First-principles data

We ran DFT-r2SCAN on yttrium rhodium tungsten oxide (YRhWO6) (#4) and found that its calculated least direct gap is 1.66 eV.
We ran DFT-HSE06 on Rb3Mg4Ga4NOF24 (#8) and found that its calculated least direct gap is 4.09 eV and its calculated band gap with spin-orbit coupling is 4.09 eV.
When AsF5 (P63/mmc) is calculated with DFT-HSE06, the calculated least direct gap is 7.65 eV.
We ran DFT-r2SCAN on hafnium tungsten nitride (Hf3WN6) (#73) and found that its calculated least direct gap is 1.03 eV.